Calculated properties

Si-terminated MnP-type RhSi(011) with one Si atom replaced by Cu at a depth of 4.2 Å, axes chosen so that b < a < c by RPBE on rescaled rev-vdW-DF2 geometries (remark: the same calculation in rev-vdW-DF2 missed its lab check on pure metals) -> reaction energy ΔE for host + Cu(s) → Cu-substituted host + Si(s) 2.40 eV
Al-terminated Al3Ti(110) surface with one Al atom at 1.1 Å depth replaced by Zn by rev-vdW-DF2 (remark: this method missed its lab check on pure metals) -> reaction energy ΔE for host + Zn(s) → Zn-substituted host + Al(s) 0.53 eV, seg. energy (ref. like site at depth 4.0 Å, negative favors this site) -0.03 eV
single N_Ir defect on a site 2.2 Å under the stepped (211) surface of Ir, relaxed N position: off-site by rev-vdW-DF2 (remark: this method missed its lab check on pure metals; metastable, as the impurity lies over 1 eV lower away from the site) -> formation energy of substitutional N at the Ir site relative to NH3(g) − 3/2 H2(g) and Ir(s) 3.84 eV, seg. energy (ref. like site at depth 4.6 Å, negative favors this site) -0.67 eV
single Si-for-Ti substitution 1.3 Å under the Al-terminated (110) face of γ-phase TiAl, Miller indices refer to the four-atom cell by BEEF-vdW on rescaled rev-vdW-DF2 geometries (remark: the same calculation in rev-vdW-DF2 missed its lab check on pure metals) -> reaction energy ΔE for host + Si(s) → Si-substituted host + Ti(s) -0.13 eV, seg. energy (ref. like site at depth 4.2 Å, negative favors this site) -0.20 eV
Al/Co-terminated CoAl(110) with one Co atom 4.1 Å below the surface replaced by F, relaxed F position: off-site by rev-vdW-DF2 (remark: this method missed its lab check on pure metals) -> substitutional defect formation energy E_f (F source: gaseous HF − ½ H2, Co sink: ferromagnetic solid Co) 2.36 eV
F in place of one Ta atom 3.3 Å below the N-terminated ε-TaN(10-11) surface, F relaxes off the site by rev-vdW-DF2 (remark: this method missed its lab check on pure metals) -> E_sub (F from HF(g) − ½H2(g), Ta to Ta(s)) 4.39 eV
single Br_Al defect in the first atomic layer of RhAl(110) (Al/Rh termination), relaxed Br position: off-site by RPBE on rescaled rev-vdW-DF2 geometries (remark: the same calculation in rev-vdW-DF2 missed its lab check on pure metals) -> E_sub (Br from HBr(g) − ½H2(g), Al to Al(s)) 1.34 eV, seg. energy (ref. like site at depth 4.3 Å, negative favors this site) -5.06 eV
amorphous Ta36Si14N50 with one Ta atom replaced by Ag, mean across local environments, one per site by RPBE on r²SCAN geometries (remark: not checked against measurements; a learned potential made the glass; only 1 site gave a value) -> substitutional energy with respect to bulk silver and bulk tantalum 2.49 eV
As in place of one Si atom 5.4 Å below the Si-terminated C49-TiSi2(021) surface, axes a < c < b by rev-vdW-DF2 (remark: this method missed its lab check on pure metals; the real surface would probably be partly covered by its own adatoms) -> formation energy of substitutional As at the Si site relative to AsH3(g) − 3/2 H2(g) and Si(s) -0.57 eV
Al-terminated NiAl(100) with one Al atom in the surface plane replaced by O, relaxed O position: off-site by RPBE on rescaled rev-vdW-DF2 geometries (remark: the same calculation in rev-vdW-DF2 missed its lab check on pure metals; the clean slab may be magnetic; metastable, as the impurity lies over 1 eV lower away from the site) -> incorporation energy of O in place of Al (vs. gaseous H2O less H2 for O, crystalline Al for the removed atom) 1.38 eV
In in place of one Si atom 4.5 Å below the Si-terminated CoSi2(111) surface by rev-vdW-DF2 (remark: this method missed its lab check on pure metals; the thin clean slab is slightly more stable with its upper planes slid) -> formation energy of substitutional In at the Si site relative to InH3(g) − 3/2 H2(g) and Si(s) -0.15 eV, seg. energy (ref. like site at depth 6.1 Å, negative favors this site) -0.01 eV
one Ag atom filling a single Ta vacancy 4.2 Å beneath the Si-terminated (10-12) facet of TaSi2 by BEEF-vdW on rescaled rev-vdW-DF2 geometries (remark: the same calculation in rev-vdW-DF2 missed its lab check on pure metals) -> reaction energy ΔE for host + Ag(s) → Ag-substituted host + Ta(s) 3.91 eV
single As_Rh defect on a site 4.5 Å under the stepped (211) surface of Rh by rev-vdW-DF2 (remark: this method missed its lab check on pure metals) -> formation energy of substitutional As at the Rh site relative to AsH3(g) − 3/2 H2(g) and Rh(s) -0.75 eV
single In-for-Mo substitution 3.1 Å under the terminating Si plane of tetragonal MoSi2(112) by rev-vdW-DF2 (remark: this method missed its lab check on pure metals; metastable, as a structure with a displaced host atom lies lower) -> formation energy of substitutional In at the Mo site relative to InH3(g) − 3/2 H2(g) and Mo(s) 1.79 eV, seg. energy (ref. like site at depth 5.0 Å, negative favors this site) -0.59 eV
Al in place of one Ir atom 2.3 Å below the Al/Ir-terminated IrAl(110) surface by RPBE on rescaled rev-vdW-DF2 geometries (remark: the same calculation in rev-vdW-DF2 missed its lab check on pure metals) -> reaction energy ΔE for host + Al(s) → Al-substituted host + Ir(s) 1.11 eV, seg. energy (ref. like site at depth 4.4 Å, negative favors this site) -0.69 eV
Si-terminated IrSi(011) surface with one Si atom at 4.5 Å depth replaced by In, axes chosen so that b < a < c by r²SCAN+rVV10 on rescaled rev-vdW-DF2 geometries (remark: the same calculation in rev-vdW-DF2 missed its lab check on pure metals; a whole plane shifted sideways, so it may depend on the slab's size) -> formation energy of substitutional In at the Si site relative to InH3(g) − 3/2 H2(g) and Si(s) 0.07 eV